Calculated properties

[harmonic transition-state theory on optB88-vdW//rev-vdW-DF2] loss of one H atom from adsorbed H2O to the Mo(321) surface, leaving OH* and H*, at an iodine precoverage of 6.3 atoms per nm², 1.11 nm² surface supercell (remark: the same calculation in rev-vdW-DF2 missed its lab check on clean surfaces' barriers): log10(kf/s⁻¹) at 200 °C = 9.1, log10(kf/s⁻¹) at 300 °C = 9.7, log10(kf/s⁻¹) at 400 °C = 10.1, log10 kb (s⁻¹ per site, unit coverages) at 300 °C = -0.5
[harmonic transition-state theory on optB88-vdW//rev-vdW-DF2] HI(ads) → H(ads) + I(ads) on Ir(111) with 5.8 I atoms per nm² preadsorbed, 1.03 nm² surface supercell (remark: the same calculation in rev-vdW-DF2 missed its lab check on clean surfaces' barriers): log10(kf/s⁻¹) at 200 °C = 11.3, log10(kf/s⁻¹) at 300 °C = 11.6, log10(kf/s⁻¹) at 400 °C = 11.8, log10 kb (s⁻¹ per site, unit coverages) at 300 °C = 5.0
[harmonic transition-state theory on RPBE//rev-vdW-DF2] *SiI2CH3 → *SiICH3 + *I on Mo5Si3(110) (Si-terminated): log10(kf/s⁻¹) at 200 °C = 10.0, log10(kf/s⁻¹) at 300 °C = 10.4, log10(kf/s⁻¹) at 400 °C = 10.8, log10 kb (s⁻¹ per site, unit coverages) at 300 °C = 0.4
[harmonic transition-state theory on r²SCAN+rVV10//rev-vdW-DF2] reaction Rh(CH2CHCHCH2)(Cp)* → Rh(CH2CHCHCH2)* + (Cp)* on Rh(111) precovered with 1.9 (Cp) per nm², 1.57 nm² surface supercell (remark: the same calculation in rev-vdW-DF2 missed its lab check on clean surfaces' barriers; an adsorbate's ring lies on the surface, and has nearly left its metal; an adsorbed state may be short-lived; no saddle, as the path falls straight to the products; the slab's lower magnetic state isn't used; may be too fast, as any rise to the separated fragments isn't counted): log10(kf/s⁻¹) at 200 °C = 13.0, log10(kf/s⁻¹) at 300 °C = 13.1, log10(kf/s⁻¹) at 400 °C = 13.1